| Formula | Space group | Case | Method | Remark | E_form [eV] |
|---|---|---|---|---|---|
| RuCu₄Al₅ | Cm | neutral point defect Hᵢ, 30-atom cell, from the pure elements | GGA-PBEsol | - | -0.1 |
| Y₃Zn | P4/mmm | neutral point defect V_Y (4-fold site), 32-atom cell, Y-rich | LDA | doubtful: it includes the strain energy of another functional's geometry | 2.3 |
| BaLaPd₂As₂ | P3̄m1 | neutral point defect V_Ba, 24-atom cell, from the pure elements | r²SCAN | - | 4.4 |
| Ba₃Ga₂ | P4/mbm | neutral point defect V_Ba (15-fold site), 40-atom cell, Ba-rich | r2SCAN+SOC | doubtful: it includes the strain energy of another functional's geometry | 1.7 |
| Ti3Ru8Al5 | I4mm | neutral Ru vacancy (site 1 of 4), 32-atom cell, from the pure elements | HSE06 | doubtful: it includes the strain energy of another functional's geometry | 2.2 |
| W2TiMoTe8 | Pmm2 | neutral Cu interstitial, 24-atom cell, from the pure elements | rVV10 | - | 1.0 |
| CrTi₂NbN₄ | R3m | neutral point defect Nᵢ, 32-atom cell, from the pure elements | SevenNet-l3i5 (machine-learned potential) | - | 3.0 |
| K₂TaNbO₆ | Cm | neutral point defect V_K (site 1 of 2), 30-atom cell, from the pure elements | SOGGA | doubtful: it includes the strain energy of another functional's geometry | 4.5 |
| Mo₂V₂Se₇Te | Cm | neutral point defect Va_Se (site 6 of 7), 24-atom cell, from the pure elements | rVV10 | - | 2.1 |
| ScPdNi₄ | F4̄3m | neutral point defect V_Sc, 24-atom cell, from the pure elements | MACE-MPA-0 (machine-learned potential) | - | 4.6 |
| CsKMg₂Sb₂ | P4mm | neutral point defect Cs_K, 24-atom cell, from the pure elements | GGA-PBEsol | - | -0.1 |
| Ba₂AgZn₃In₄ | P4̄m2 | neutral point defect Ba_In (site 2 of 3), 30-atom cell, from the pure elements | PET-MAD-S 1.6 (machine-learned potential) | - | 0.9 |
| In₂Ga₄Te₅Se | - | neutral point defect V_Te (site 5 of 5) in a sheet, 36-atom cell, from the pure elements | SevenNet-l3i5+D3(BJ) (machine-learned potential) | - | 1.6 |
| K₂HfTaO₆ | Fm3̄m | neutral point defect Nᵢ, 40-atom cell, from the pure elements | PET-MAD-S 1.6 (machine-learned potential) | - | 0.6 |
| Li2FeBr4 | Cmmm | neutral Br vacancy (4-fold site), 28-atom cell, from the pure elements | r²SCAN | doubtful: the run may have ended in a false, metastable or unconverged electronic or spin state | 3.0 |
| ScNi6P4 | P-6m2 | neutral Sc-on-Ni antisite (4-fold site), 33-atom cell, from the pure elements | GGA-PBEsol | - | 1.0 |
| PbBAsO₅ | P3₁ | neutral point defect V_O (site 3 of 5), 24-atom cell, from the pure elements | r²SCAN | - | 1.7 |
| V₃C | Pmmn | neutral point defect Cᵢ, 32-atom cell, C-rich | HSE06 | doubtful: it includes the strain energy of another functional's geometry | -0.6 |
| Cs₂CuAuI₆ | I4/mmm | neutral point defect Csᵢ, 30-atom cell, from the pure elements | r2SCAN+D4 | doubtful: it includes the strain energy of another functional's geometry | -1.6 |
| Pt3Cu5 | Cmmm | neutral Pt vacancy (next to 10 Cu and 2 Pt), 32-atom cell, Pt-rich | GGA-PBEsol | - | 1.7 |
| Mg4RhNi | P4/mmm | neutral Mg-on-Rh antisite, 24-atom cell, from the pure elements | MACE-MPA-0 (machine-learned potential) | - | 1.6 |
| Cd3Hg2Zn3S8 | P3m1 | neutral S vacancy (site 3 of 8), 48-atom cell, from the pure elements | SevenNet-0 (machine-learned potential) | - | 1.4 |
| Cd3Hg3S5Te | P3m1 | neutral Cd vacancy (site 2 of 3), 36-atom cell, from the pure elements | r²SCAN | - | 4.0 |
| Si3CGe2 | P3m1 | neutral Ge vacancy (site 2 of 2), 24-atom cell, from the pure elements | LDA | doubtful: it includes the strain energy of another functional's geometry | 2.2 |